Simulation summary

Crystal, Space group, Functional, Result
Mg2In5, I4/mmm, r²SCAN, In 5s orbital occupancy per atom 1.2; occupied In 5s band centre relative to E_F -5.77 eV; In 5p orbital occupancy per atom 2.4; occupied In 5p band centre relative to E_F -3.05 eV
rhombohedral cesium germanium chloride, R3m, r2SCAN+rVV10, Cs 5p orbital occupancy per atom 6.0; mean energy of the filled cesium 5p states measured from the valence band edge -8.47 eV; Ge 4s orbital occupancy per atom 1.9; mean energy of the filled germanium 4s states measured from the valence band edge -6.63 eV; Ge 4p orbital occupancy per atom 1.7; Cl 3p orbital occupancy per atom 5.5
Ba3As2O, Pbam, r2SCAN+rVV10, Ba 5p orbital occupancy per atom 5.9; mean energy of the filled barium 5p states measured from the valence band edge -13.32 eV; As 4s orbital occupancy per atom 1.8; mean energy of the filled arsenic 4s states measured from the valence band edge -10.04 eV; As 4p orbital occupancy per atom 4.4; mean energy of the filled arsenic 4p states measured from the valence band edge -2.01 eV
Ba3Rh7In2, R-3m, r²SCAN, Ba 5p orbital occupancy per atom 5.9; occupied Ba 5p band centre relative to E_F -13.03 eV; Rh 4d orbital occupancy per atom 8.5; occupied Rh 4d band centre relative to E_F -1.81 eV; In 5s orbital occupancy per atom 1.2; occupied In 5s band centre relative to E_F -5.92 eV
La2RhAu3Ge4, P-4m2, r²SCAN, La 5d orbital occupancy per atom 2.1; occupied La 5d band centre relative to E_F -2.70 eV; La 4f orbital occupancy per atom 0.2; occupied La 4f band centre relative to E_F -2.00 eV; Rh 4d orbital occupancy per atom 8.4; occupied Rh 4d band centre relative to E_F -2.27 eV
W2O3(PO4)2, Pnnm, r²SCAN, W 5d orbital occupancy per atom 3.1; mean energy of the filled tungsten 5d states measured from the valence band edge -4.26 eV; P 3p orbital occupancy per atom 1.0; mean energy of the filled phosphorus 3p states measured from the valence band edge -5.34 eV; O 2p orbital occupancy per atom 4.9; mean energy of the filled oxygen 2p states measured from the valence band edge -2.81 eV
SrPd6Ag6, Immm, r²SCAN, Pd 4d orbital occupancy per atom 9.5; occupied Pd 4d band centre relative to E_F -2.34 eV; Ag 4d orbital occupancy per atom 9.9; occupied Ag 4d band centre relative to E_F -4.45 eV
Ba3Si5, Cmcm, r²SCAN, Ba 5p orbital occupancy per atom 6.0; occupied Ba 5p band centre relative to E_F -13.92 eV; Si 3p orbital occupancy per atom 3.2; occupied Si 3p band centre relative to E_F -3.09 eV
HfTiCoRh, F-43m, r²SCAN, Rh 4d orbital occupancy per atom 8.2; occupied Rh 4d band centre relative to E_F -3.74 eV
Cr2Te4O11, P21/c, r2SCAN+U, O 2p orbital occupancy per atom 5.0; mean energy of the filled oxygen 2p states measured from the valence band edge -3.31 eV
LaAg2Sn, P63/mmc, r²SCAN, La 5d orbital occupancy per atom 2.3; occupied La 5d band centre relative to E_F -2.05 eV; La 4f orbital occupancy per atom 0.2; occupied La 4f band centre relative to E_F -1.90 eV; Ag 4d orbital occupancy per atom 9.7; occupied Ag 4d band centre relative to E_F -4.99 eV
LaRh4O8, C2/m, r²SCAN, La 5d orbital occupancy per atom 1.0; occupied La 5d band centre relative to E_F -4.65 eV; La 4f orbital occupancy per atom 0.2; occupied La 4f band centre relative to E_F -3.08 eV; Rh 4d orbital occupancy per atom 7.2; occupied Rh 4d band centre relative to E_F -2.78 eV
KLiPbS2, C2/m, r2SCAN+rVV10, K 3p orbital occupancy per atom 6.0; mean energy of the filled potassium 3p states measured from the valence band edge -13.31 eV; Pb 6s orbital occupancy per atom 1.8; mean energy of the filled lead 6s states measured from the valence band edge -6.83 eV; Pb 6p orbital occupancy per atom 1.7; S 3p orbital occupancy per atom 5.0
Ti2PdPt, P4/mmm, r²SCAN, Ti 3d orbital occupancy per atom 2.8; occupied Ti 3d band centre relative to E_F -2.00 eV; Pd 4d orbital occupancy per atom 9.2; occupied Pd 4d band centre relative to E_F -3.93 eV; Pt 5d orbital occupancy per atom 8.9; occupied Pt 5d band centre relative to E_F -4.11 eV
FeCl6, P-1, r2SCAN+U+rVV10, Fe 3d orbital occupancy per atom 5.8; mean energy of the filled iron 3d states measured from the valence band edge -6.11 eV; Cl 3p orbital occupancy per atom 5.2; mean energy of the filled chlorine 3p states measured from the valence band edge -2.18 eV
CsInO, Cmce, r2SCAN+rVV10, Cs 5p orbital occupancy per atom 5.9; occupied Cs 5p band centre relative to E_F -10.01 eV; In 5s orbital occupancy per atom 1.1; occupied In 5s band centre relative to E_F -5.31 eV; In 5p orbital occupancy per atom 1.4; occupied In 5p band centre relative to E_F -3.33 eV
PuH2, Fm-3m, r²SCAN, Pu 6d orbital occupancy per atom 2.0; occupied Pu 6d band centre relative to E_F -3.48 eV; Pu 5f orbital occupancy per atom 5.4; occupied Pu 5f band centre relative to E_F -1.21 eV; H 1s orbital occupancy per atom 1.0; occupied H 1s band centre relative to E_F -4.69 eV
MnCr2IrO8, Cmmm, r2SCAN+U, Mn 3d orbital occupancy per atom 4.7; occupied Mn 3d band centre relative to E_F -4.90 eV; Cr 3d orbital occupancy per atom 4.0; occupied Cr 3d band centre relative to E_F -3.08 eV; Ir 5d orbital occupancy per atom 6.4; occupied Ir 5d band centre relative to E_F -3.96 eV
Tm2Cu2In, P4/mbm, r²SCAN, In 5p orbital occupancy per atom 2.6; occupied In 5p band centre relative to E_F -2.30 eV
CoSn2F6·6H2O, P-1, r2SCAN+U+rVV10, O 2p orbital occupancy per atom 5.1; mean energy of the filled oxygen 2p states measured from the valence band edge -4.64 eV; H 1s orbital occupancy per atom 0.3; mean energy of the filled hydrogen 1s states measured from the valence band edge -7.67 eV; F 2p orbital occupancy per atom 5.6; mean energy of the filled fluorine 2p states measured from the valence band edge -3.82 eV
KHgAs, P63/mmc, r2SCAN+rVV10, As 4p orbital occupancy per atom 4.4; occupied As 4p band centre relative to E_F -2.19 eV
Zr4RhGe, I422, r²SCAN, Zr 4d orbital occupancy per atom 3.0; occupied Zr 4d band centre relative to E_F -1.66 eV; Rh 4d orbital occupancy per atom 8.3; occupied Rh 4d band centre relative to E_F -3.17 eV; Ge 4s orbital occupancy per atom 1.3; occupied Ge 4s band centre relative to E_F -9.21 eV
lead molybdenum sulfide Chevrel phase, -, r²SCAN, Pb 6s orbital occupancy per atom 1.9; occupied Pb 6s band centre relative to E_F -7.84 eV; Pb 6p orbital occupancy per atom 1.4; Mo 4d orbital occupancy per atom 5.1; occupied Mo 4d band centre relative to E_F -2.63 eV; S 3p orbital occupancy per atom 4.5
Ag2Ge3Br8, C2/m, r2SCAN+rVV10, Ag 4d orbital occupancy per atom 9.9; mean energy of the filled silver 4d states measured from the valence band edge -2.67 eV; Ge 4s orbital occupancy per atom 2.0; mean energy of the filled germanium 4s states measured from the valence band edge -6.61 eV; Ge 4p orbital occupancy per atom 1.6; Br 4p orbital occupancy per atom 5.3
Pt2SnBi2, P21/m, r2SCAN+rVV10, Bi 6s orbital occupancy per atom 1.9; occupied Bi 6s band centre relative to E_F -10.98 eV; Bi 6p orbital occupancy per atom 3.1; occupied Bi 6p band centre relative to E_F -3.06 eV
Tl2SeBr2Cl4, I4/m, r2SCAN+rVV10, Tl 6s orbital occupancy per atom 2.0; mean energy of the filled thallium 6s states measured from the valence band edge -3.06 eV; Tl 6p orbital occupancy per atom 0.7; Se 4p orbital occupancy per atom 3.1; Br 4p orbital occupancy per atom 5.2; mean energy of the filled bromine 4p states measured from the valence band edge -1.47 eV
tellurium (Te), P63mc, r2SCAN+rVV10, Te 5s orbital occupancy per atom 1.9; mean energy of the filled tellurium 5s states measured from the valence band edge -11.35 eV; Te 5p orbital occupancy per atom 4.0; mean energy of the filled tellurium 5p states measured from the valence band edge -3.11 eV
CaLaRhAu, Amm2, r²SCAN, La 5d orbital occupancy per atom 2.2; occupied La 5d band centre relative to E_F -2.26 eV; La 4f orbital occupancy per atom 0.2; occupied La 4f band centre relative to E_F -1.73 eV; Rh 4d orbital occupancy per atom 8.6; occupied Rh 4d band centre relative to E_F -1.96 eV
BaAu2Al3, C2/m, r²SCAN, Ba 5p orbital occupancy per atom 6.0; occupied Ba 5p band centre relative to E_F -13.53 eV; Au 5d orbital occupancy per atom 9.6; occupied Au 5d band centre relative to E_F -5.47 eV; Al 3p orbital occupancy per atom 2.4; occupied Al 3p band centre relative to E_F -3.35 eV
NiGaBO4, Cmcm, r2SCAN+U, B 2p orbital occupancy per atom 1.0; mean energy of the filled boron 2p states measured from the valence band edge -5.70 eV; O 2p orbital occupancy per atom 5.0; mean energy of the filled oxygen 2p states measured from the valence band edge -3.64 eV
Ba2Ga2Al, C2/m, r²SCAN, Ba 5p orbital occupancy per atom 5.9; occupied Ba 5p band centre relative to E_F -13.95 eV; Ga 4s orbital occupancy per atom 1.3; occupied Ga 4s band centre relative to E_F -6.00 eV; Ga 4p orbital occupancy per atom 2.7; occupied Ga 4p band centre relative to E_F -1.81 eV
C10H14Br2Ru, P-1, r2SCAN+rVV10, Ru 4d orbital occupancy per atom 6.7; mean energy of the filled ruthenium 4d states measured from the valence band edge -1.58 eV; C 2p orbital occupancy per atom 3.2; H 1s orbital occupancy per atom 0.6; mean energy of the filled hydrogen 1s states measured from the valence band edge -5.46 eV; Br 4p orbital occupancy per atom 5.4